First-principles data

When ZnNi9Co2 (space group P4/mmm) is calculated with DFT-r2SCAN, the permittivity at 633 nm (ε1) is -12 and the permittivity at 633 nm (ε2) is 23.